DFT results

Compound & Functional & Shear modulus G [GPa] & Young modulus [GPa] \\
\hline
Heusler YPd$_2$In & r2SCAN & 34 & 94 \\